Simulation summary

LaRu2Si2 (I4/mmm) by r2SCAN -> one-dimensional r.m.s. amplitude of vibration of lanthanum atoms at 298 K 0.076 Å, one-dimensional r.m.s. amplitude of vibration of ruthenium atoms at 298 K 0.061 Å, one-dimensional r.m.s. amplitude of vibration of silicon atoms at 298 K 0.071 Å
Sr$_{2}$Pb (No. 62), positive charge carriers (holes) by r2SCAN with spin–orbit coupling (remark: The undoped crystal's own electrons and holes change the coefficient by 10 μV/K or more up to 10¹⁹ per cm³ at 600 K and up to 10²⁰ at 900 K, and the second set's often at heavier doping and lower temperature too. Those values, of which some even have their sign reversed, hang on the gap, and on giving electrons and holes the same relaxation time. r2SCAN usually makes a gap too narrow. HSE06 gives these bands a gap of 0.12 eV) -> Seebeck coefficient at 900 K and a carrier concentration of 1e+18 cm⁻³ -183 μV/K, Seebeck coefficient at 900 K and a carrier concentration of 1e+19 cm⁻³ -76 μV/K, Seebeck coefficient at 900 K and a carrier concentration of 1e+20 cm⁻³ 204 μV/K, Seebeck coefficient at 900 K and a carrier concentration of 1e+21 cm⁻³ 90 μV/K